Simulation summary

At the DD-RSH-CAM level, interstitial Ni in zinc-blende BP [F-43m] (remark: a lower state may be missing; this method missed its lab check on levels) shows a zero phonon line (hole capture at charge 0) of 1.10 eV, a relaxation energy (hole capture at charge 0) of 0.12 eV, a mean phonon energy (hole capture at charge 0) of 66 meV, a lower bound on the Huang Rhys factor (hole capture at charge 0) of 1.8, a classical barrier to nonradiative capture (hole capture at charge 0) of 1.98 eV and an emission peak if radiative (hole capture at charge 0) of 0.98 eV. At the HSE06 level, Ti on Zr's site in HfZrO4 [P-1] (an ordered alloy) (remark: this method missed its lab check on levels) shows a zero phonon line (hole capture at charge -1) of 3.75 eV, a relaxation energy (hole capture at charge -1) of 1.00 eV, a mean phonon energy (hole capture at charge -1) of 73 meV, a lower bound on the Huang Rhys factor (hole capture at charge -1) of 13.7, a classical barrier to nonradiative capture (hole capture at charge -1) of 1.90 eV and an emission peak if radiative (hole capture at charge -1) of 2.76 eV. According to DD-RSH-CAM, Ge replacing C (GeC) in orthorhombic Si$_2$CN$_4$ [Aea2] has a zero phonon line (hole capture at charge -1) of 3.76 eV, a relaxation energy (hole capture at charge -1) of 1.19 eV, a mean phonon energy (hole capture at charge -1) of 73 meV, a classical barrier to nonradiative capture (hole capture at charge -1) of 1.39 eV, an emission peak if radiative (hole capture at charge -1) of 2.57 eV and an emission width at 300 K (hole capture at charge -1) of 0.74 eV. At the r2SCAN with HSE06 band edges level, Na replacing Ge (NaGe) in tetragonal GeSi$_3$ [P$\bar{4}$m2] (an ordered alloy) (remark: this method missed its lab check on levels) shows a zero phonon line (electron capture at charge +1) of 0.65 eV, a relaxation energy (electron capture at charge +1) of 0.14 eV, a mean phonon energy (electron capture at charge +1) of 24 meV, a lower bound on the Huang Rhys factor (electron capture at charge +1) of 5.8, a classical barrier to nonradiative capture (electron capture at charge +1) of 0.46 eV and an emission width at 300 K (electron capture at charge +1) of 0.21 eV. At the r2SCAN+rVV10 with HSE06 band edges level, B replacing Ge (BGe) in orthorhombic GeSe (remark: this method missed its lab check on levels) shows a zero phonon line (hole capture at charge -1) of 0.86 eV, a relaxation energy (hole capture at charge -1) of 0.64 eV, a mean phonon energy (hole capture at charge -1) of 28 meV, a lower bound on the Huang Rhys factor (hole capture at charge -1) of 22.4 and a classical barrier to nonradiative capture (hole capture at charge -1) of 0.02 eV. At the HSE06 level, Ta at an interstitial site (Ta$_\text{i}$) in β-Si$_3$N$_4$ (remark: a lower state may be missing; this method missed its lab check on levels) shows a zero phonon line (hole capture at charge +1) of 3.13 eV, a relaxation energy (hole capture at charge +1) of 0.62 eV, a mean phonon energy (hole capture at charge +1) of 87 meV, a lower bound on the Huang Rhys factor (hole capture at charge +1) of 7.1, a classical barrier to nonradiative capture (hole capture at charge +1) of 2.52 eV and an emission peak if radiative (hole capture at charge +1) of 2.50 eV. At the HSE06 level, interstitial H in B-Nb2O5 [C2/c] (remark: a lower state may be missing; not checked against measurements) shows a zero phonon line (hole capture at charge 0) of 3.66 eV, a relaxation energy (hole capture at charge 0) of 0.76 eV, a mean phonon energy (hole capture at charge 0) of 93 meV, a lower bound on the Huang Rhys factor (hole capture at charge 0) of 8.1, a classical barrier to nonradiative capture (hole capture at charge 0) of 2.76 eV and an emission peak if radiative (hole capture at charge 0) of 2.90 eV. At the r2SCAN with HSE06 band edges level, Co at an interstitial site (Co$_\text{i}$) in orthorhombic HfO$_2$ (hafnium oxide) [Pca2$_1$] (remark: a lower state may be missing) shows a zero phonon line (electron capture at charge +2) of 3.49 eV, a relaxation energy (electron capture at charge +2) of 1.22 eV, a mean phonon energy (electron capture at charge +2) of 69 meV, a lower bound on the Huang Rhys factor (electron capture at charge +2) of 17.6, a classical barrier to nonradiative capture (electron capture at charge +2) of 1.06 eV and an emission width at 300 K (electron capture at charge +2) of 0.73 eV. At the DD-RSH-CAM level, Zn at an interstitial site (Zn$_\text{i}$) in greenockite (CdS) (remark: a lower state may be missing; a charge may not be stable; this method missed its lab check on levels) shows a zero phonon line (hole capture at charge +1) of 2.29 eV, a relaxation energy (hole capture at charge +1) of 0.69 eV, a mean phonon energy (hole capture at charge +1) of 28 meV, a lower bound on the Huang Rhys factor (hole capture at charge +1) of 24.7, a classical barrier to nonradiative capture (hole capture at charge +1) of 0.94 eV and an emission peak if radiative (hole capture at charge +1) of 1.60 eV. At the DD-RSH-CAM level, Al on Si's site in alpha-quartz SiO2 [P3221] (remark: a lower state may be missing; this method missed its lab check on levels) shows a zero phonon line (electron capture at charge 0) of 7.38 eV, a relaxation energy (electron capture at charge 0) of 1.85 eV, a mean phonon energy (electron capture at charge 0) of 92 meV, a lower bound on the Huang Rhys factor (electron capture at charge 0) of 20.0, a classical barrier to nonradiative capture (electron capture at charge 0) of 4.15 eV and an emission peak if radiative (electron capture at charge 0) of 5.54 eV. According to r2SCAN with HSE06 band edges, Ti replacing Zr (TiZr) in orthorhombic ZrO$_2$ (zirconium oxide) [Pca2$_1$] (remark: this method missed its lab check on levels) has a zero phonon line (hole capture at charge -1) of 4.02 eV, a relaxation energy (hole capture at charge -1) of 0.90 eV, a mean phonon energy (hole capture at charge -1) of 72 meV, a lower bound on the Huang Rhys factor (hole capture at charge -1) of 12.5, a classical barrier to nonradiative capture (hole capture at charge -1) of 2.69 eV and an emission width at 300 K (hole capture at charge -1) of 0.64 eV. According to HSE06, Au replacing Zn (AuZn) in inverse spinel Zn$_2$SnO$_4$ [P4$_1$22] (on the 4c site with 4 O neighbours at a mean 1.99 Å) has a zero phonon line (hole capture at charge -1) of 2.05 eV, a relaxation energy (hole capture at charge -1) of 0.77 eV, a mean phonon energy (hole capture at charge -1) of 56 meV, a lower bound on the Huang Rhys factor (hole capture at charge -1) of 13.7, a classical barrier to nonradiative capture (hole capture at charge -1) of 0.54 eV and an emission peak if radiative (hole capture at charge -1) of 1.29 eV. At the r2SCAN with HSE06 band edges + a polaron self-interaction correction level, Ti replacing Y (TiY) in monoclinic YAl$_3$N$_4$ (yttrium aluminum nitride) [Cm] (an ordered alloy) (remark: this method missed its lab check on levels) shows a zero phonon line (hole capture at charge 0) of 2.96 eV, a relaxation energy (hole capture at charge 0) of 0.65 eV, a mean phonon energy (hole capture at charge 0) of 86 meV, a lower bound on the Huang Rhys factor (hole capture at charge 0) of 7.5, a classical barrier to nonradiative capture (hole capture at charge 0) of 2.08 eV and an emission width at 300 K (hole capture at charge 0) of 0.57 eV. At the r2SCAN with HSE06 band edges + a polaron self-interaction correction level, In replacing Nb (InNb) in rhombohedral LiNbO$_3$ [R3c] shows a zero phonon line (electron capture at charge -1) of 3.65 eV, a relaxation energy (electron capture at charge -1) of 1.38 eV, a mean phonon energy (electron capture at charge -1) of 54 meV, a lower bound on the Huang Rhys factor (electron capture at charge -1) of 25.7, a classical barrier to nonradiative capture (electron capture at charge -1) of 0.93 eV and an emission width at 300 K (electron capture at charge -1) of 0.73 eV. At the HSE06 level, Re replacing Si (ReSi) in 3C-SiC shows a zero phonon line (electron capture at charge +2) of 1.91 eV, a relaxation energy (electron capture at charge +2) of 0.35 eV, a mean phonon energy (electron capture at charge +2) of 99 meV, a lower bound on the Huang Rhys factor (electron capture at charge +2) of 3.5, a classical barrier to nonradiative capture (electron capture at charge +2) of 1.76 eV and an emission peak if radiative (electron capture at charge +2) of 1.56 eV. According to HSE06, Cr replacing W (CrW) in tungstenite (WS$_2$) [P6$_3$/mmc] (remark: this method missed its lab check on levels) has a zero phonon line (hole capture at charge -1) of 0.90 eV.